Within r2SCAN, MgHgO₂ (No. 166) is found to have an energy cost of O₂ loss of 1.63 eV per molecule and a relative mass loss Δm/m0 for the first O₂ release step of 6.2 %. ferropseudobrookite (FeTi₂O₅) was studied in r2SCAN+U, where its energy cost of O₂ loss equals 6.09 eV per molecule and its relative mass loss Δm/m0 for the first O₂ release step equals 6.9 %. PbTi₂SnO₆ (No. 38) was studied in r2SCAN+U (remark: the crystal is unstable), where its energy cost of O₂ loss equals 5.40 eV per molecule. Within r2SCAN, MgIrO₄ (No. 13) (remark: the crystal is unstable) is found to have an energy cost of O₂ loss of -1.16 eV per molecule. SrHfGeO₅ (No. 15) was studied in r2SCAN, where its energy cost of O₂ loss equals 5.88 eV per molecule and its relative mass loss Δm/m0 for the first O₂ release step equals 7.6 %. NiSnO₃ (No. 148) was studied in r2SCAN+U (remark: the crystal is unstable), where its energy cost of O₂ loss equals 4.41 eV per molecule. Within r2SCAN+U, Li₄NpO₅ (No. 87) is found to have an energy cost of O₂ loss of 4.80 eV per molecule and a relative mass loss Δm/m0 for the first O₂ release step of 1.5 %. RuIrO₄ (No. 65) (species: O2) was studied in r2SCAN, where its energy cost of O₂ loss equals 2.89 eV per molecule and its relative mass loss Δm/m0 for the first O₂ release step equals 4.5 %.